Crystal & Symmetry & Case & Theory & Remark & Result \\
\hline
chalcopyrite CuAlTe$_2$ & - & platinum replacing aluminum, 1-in-10 replacement & r²SCAN+rVV10 & doubtful & substitution energy E$_{sub}$ 1.94 eV \\
VCo3Ni3 & P63/m & - & DFT (PBEsol) & - & elastic tensor component C$_{13}$ 135.8 GPa; elastic tensor component C$_{33}$ 457.8 GPa; elastic tensor component C$_{44}$ 95.80 GPa; highest spin magnetic moment among all atomic sites 1.485 μB; Poisson's ratio from the Hill-averaged bulk and shear moduli 0.299; isotropic aggregate V$_P$ 6.525 km s⁻¹ \\
cristobalite-type GeO$_2$ & #92 & niobium replacing germanium, 1-in-8 replacement & r²SCAN+D3(BJ) & - & substitution energy E$_{sub}$ -1.02 eV \\
NbPt$_2$Se$_2$STe$_3$ & #8 & - & HLE17 & - & DOS near E$_F$ (about ±0.4 eV) 0.615 states/eV per atom \\
BaTaSbO$_6$ & #149 & - & DFT (r2SCAN) & - & heat of formation -2.69 eV/atom \\
LaNi$_2$SbN & #63 & - & BEEF-vdW & - & heat of formation -0.64 eV/atom \\
MnIr$_5$Sn$_6$ & #150 & far configuration & hybrid DFT (HSE06) & - & DOS near E$_F$ (about ±0.4 eV) 0.365 states/eV per atom; spin polarisation in the vicinity of the Fermi level -7.14 %; net spin magnetisation per cell 8.091 μB; highest spin magnetic moment among all atomic sites 4.223 μB \\
Y$_6$GaTe$_5$ & #12 & neutral vacancy on the yttrium sublattice (site 1 of 2), calculated in a cell of 36 atoms & DFT (PBEsol) & - & DOS near E$_F$ (about ±0.4 eV) 0.384 states/eV per atom \\
WMo2O8 & P-3m1 & sheet, 2 layers & rev-vdW-DF2 & - & DOS near E$_F$ (about ±0.2 eV) 0.263 states/eV per atom \\
YCu$_3$Al$_2$ & #63 & neutral copper-on-aluminum antisite defect, relative to the pure elements, supercell of 24 atoms & PET-OMat-S (machine-learned potential) & - & ΔE$_f$ 0.60 eV \\
FrAg$_2$CuSe$_2$ & #12 & lead replacing silver, 1-in-8 replacement & PBEsol+U & - & net spin magnetisation per cell 0.999 μB; highest spin magnetic moment among all atomic sites 0.218 μB \\
PtPd$_{12}$In$_3$ & #123 & - & r²SCAN-L & - & DOS near E$_F$ (about ±0.4 eV) 0.935 states/eV per atom \\